At the RPA on r2SCAN's orbitals level, an extra Na atom in amorphous Si3N4 (charge +1, mean over cells) (remark: not checked against measurements; a learned potential made the glass; the guest binds to a flaw of the glass in some cells; a lower path may be missing; from 1 of 4 cells) shows a r2SCAN-referenced change in the barrier to diffuse 10 Å away from the lowest site of -0.03 eV.
According to RPA on r2SCAN's orbitals, interstitially incorporated Al in amorphous WO₃ (in charge state +3, mean value across supercells) (remark: not checked against measurements; a learned potential made the glass; a lower path may be missing; from 1 of 2 cells) has a r2SCAN-referenced change in the barrier to diffuse 10 Å away from the lowest site of -0.02 eV.
According to RPA on r2SCAN's orbitals, an extra Cu atom in phosphosilicate glass with one P to eight Si (charge +1, mean over cells) (remark: not checked against measurements; the glass is a bond-switching model; from 1 of 3 cells) has a r2SCAN-referenced change in the barrier to diffuse 10 Å away from the lowest site of -0.17 eV.
According to RPA on r2SCAN's orbitals, amorphous SiOCN with 11% H and one added Al atom (in charge state +1, mean value across supercells) (remark: not checked against measurements; the glass is a bond-switching model; from 1 of 3 cells) has a r2SCAN-referenced change in the barrier to diffuse 10 Å away from the lowest site of 0.12 eV.